First-principles data

r2SCAN meta-GGA run on tetragonal Sc3Ga2Al (space group #123) finished: R at λ = 450 nm = 57 %, R at λ = 550 nm = 59 %, R at λ = 633 nm = 60 %, R at λ = 650 nm = 60 %